Simulation summary

[MACE-MPA-0 (machine-learned potential)] Ge₇S₃Se₄ [R3m], R3m order with 29% unlike pairs: bulk elastic modulus = 38 GPa